Simulation summary

Q: What does r2SCAN give for Si-site Ge in platinum zinc silicide Pt2ZnSi2 (C2/m, No. 12) (8.33% Ge)?
A: The D(E) averaged from about 0.4 eV below to about 0.4 eV above EF is 0.258 states/eV per atom.

Task: estimate the TASK result for Ge-site Al (site 1 of 2) in Ge2BiGaTe5 (R3m, No. 160) (12.5% Al).
Answer: D(E) averaged from about 0.4 eV below to about 0.4 eV above EF 0.262 states/eV per atom

Task: estimate the PBEsol result for Nb5Ga3 (I4/mcm).
Answer: D(E) averaged from about 0.4 eV below to about 0.4 eV above EF 0.684 states/eV per atom

Q: What does LDA give for the (100) face of calcium cobalt manganese germanide CaCoMnGe2 (I-4m2, No. 119) (5.9 Å film) (remark: doubtful)?
A: The spin polarization P close to the Fermi level is -21.95 %.

Q: What does HSE12 give for the lanthanum gold silver germanide LaAuAgGe2 (I-4m2, No. 119)?
A: The D(E) averaged from about 0.4 eV below to about 0.4 eV above EF is 0.199 states/eV per atom, the shear modulus (VRH average) is 51.66 GPa, the modulus of elasticity (Hill average) is 131.2 GPa, the C11 is 159.5 GPa, the C12 is 47.21 GPa and the C13 is 72.30 GPa.

Task: estimate the LDA result for a neutral Ca vacancy (site 1 of 3) in Ca5MnSe6 (C2/m) (36-atom cell).
Answer: net spin magnetic moment per cell 13 μ_B and maximum spin magnetic moment on a single atom 4.539 μ_B

Q: What does PBEsol give for Zn3BeSeTe3 (010) (Cm, No. 8) (10.3 Å film)?
A: The CBM depth below vacuum is 3.44 eV.

Q: What does DD-RSH-CAM give for Pb substituting for Mo in 2H-MoTe2 (P63/mmc) (1 in 8) (remark: doubtful)?
A: The computed E_gap (HOMO-LUMO) is 0.084 eV.

Task: estimate the SevenNet-l3i5 (machine-learned potential) result for ScV2B6 (P6/mmm).
Answer: bulk modulus 256 GPa

Q: What does r2SCAN give for intermetallic Au2AgZn4 (10-11) (R-3m, No. 166) (11.1 Å film)?
A: The surface energy per unit area is 1.08 J/m².

Q: What does WC give for a neutral vacancy on the O sublattice (4-fold site) in calcium palladium oxide CaPdO3 (Cmcm, No. 63) (30-atom cell)?
A: The computed E_gap (HOMO-LUMO) is 0.174 eV.

Q: What does AM05 give for ordered Cs0.25K0.25Rb0.5CaAs (I4mm, No. 107) (remark: doubtful: it includes the strain energy of another functional's geometry)?
A: The mixing energy relative to CsRbCa2As2 and KRbCa2As2 in the P4mm structure is 1.037 meV/atom.

Q: What does r2SCAN+SOC give for intermetallic HgSnBi2 (110) (Fm-3m, No. 225) (13.5 Å film) (remark: doubtful: it includes the strain energy of another functional's geometry)?
A: The surface energy per unit area is 0.19 J/m².

Task: estimate the HSE06 result for Ir2CoPt (R3m).
Answer: D(E) averaged from about 0.4 eV below to about 0.4 eV above EF 0.612 states/eV per atom, spin polarization P close to the Fermi level 0.91 % and maximum spin magnetic moment on a single atom 2.293 μ_B

Q: What does r2SCAN give for Cd-site Mn in Cd2GeAs4 (Pnma, No. 62) (1 in 8)?
A: The substitution energy is -0.13 eV.

Q: What does vdW-DF-cx give for intermetallic RuSn2 (100) (I4/mcm, No. 140) (15.9 Å film) (remark: doubtful: it includes the strain energy of another functional's geometry)?
A: The surface energy per unit area is 1.43 J/m².

Q: What does PBEsol give for a film with its surfaces parallel to the (100) planes of AgLaAsF (about 8 Å thick (on the ordered crystal's own axes), with H for the outermost F)?
A: The D(E) averaged from about 0.2 eV below to about 0.2 eV above EF is 0.255 states/eV per atom.

Task: estimate the r2SCAN result for Ti substituting for Zr (site 2 of 3) in Zr3Al2 (P42/mnm) (1 in 24).
Answer: substitution energy 0.46 eV

Q: What does rev-vdW-DF2 give for a neutral vacancy on the S sublattice (site 5 of 6) in ordered SnS1.5Te0.5 (P3m1, No. 156) (48-atom cell)?
A: The D(E) averaged from about 0.4 eV below to about 0.4 eV above EF is 0.236 states/eV per atom.

Task: estimate the RS-DDH result for FrHO (Cmc21, No. 36).
Answer: computed largest gap near EF 5.782 eV and computed E_gap (HOMO-LUMO) 5.782 eV

Task: estimate the r2SCAN+SOC result for Ga-site Li (site 1 of 2) in hexagonal Ga2S3 (1 in 12) (remark: doubtful: it includes the strain energy of another functional's geometry).
Answer: substitution energy 0.38 eV

Q: What does MACE-MPA-0+D3(BJ) (machine-learned potential) give for HfTeHI (R3m, No. 160)?
A: The volume is 21.9 Å3/atom.

Q: What does rVV10 give for BiSbSSe2 (P2/m, No. 10)?
A: The bulk modulus is 39 GPa.

Q: What does PBEsol give for Rb2CaBr4 (C2/m)?
A: The enthalpy of formation is -2.02 eV atom⁻¹.

Task: estimate the MS0 result for neutral H at an interstitial site in dolomite-type CaB2SnO6 (40-atom cell).
Answer: computed largest gap near EF 2.676 eV and computed E_gap (HOMO-LUMO) 0.779 eV

Q: What does LDA give for the (110) surface of FeCoNi3 (I4mm) (5.2 Å film)?
A: The D(E) averaged from about 0.2 eV below to about 0.2 eV above EF is 1.594 states/eV per atom, the spin polarization P close to the Fermi level is -72.13 % and the maximum spin magnetic moment on a single atom is 3.050 μ_B.

Task: estimate the HSE06 result for the yttrium gallium telluride Y6GaTe5 (C2/m, No. 12).
Answer: D(E) averaged from about 0.4 eV below to about 0.4 eV above EF 0.378 states/eV per atom

Q: What does SCAN+rVV10 give for the (11-20) face of strontium platinum tungsten oxide SrPtWO6 (P312, No. 149) (10.5 Å film) (remark: doubtful: a missing or small moment may come from starting with too little spin, or none)?
A: The ionization energy is 5.97 eV.

Task: estimate the LDA result for the (100) surface of SrAu2Zn2 (P4/nmm) (9.0 Å film).
Answer: work function Φ 3.40 eV

Q: What does r2SCAN+D3(BJ) give for a 2D sheet of SnSSe (C2/c, No. 15) (2 layers)?
A: The CBM depth below vacuum is 5.23 eV.

Task: estimate the HSE06 result for a film with its surfaces parallel to the (100) planes of intermetallic Fe3Ir8 (about 8 Å thick ({510} on the underlying cubic axes), with Rh for the outermost Ir).
Answer: net spin moment 1.11 μB per atom

Task: estimate the LAK result for the (10-10) face of potassium rhodium selenide KRhSe2 (P-3m1, No. 164) (13.2 Å film) (remark: doubtful: it includes the strain energy of another functional's geometry).
Answer: surface energy per unit area 0.45 J/m²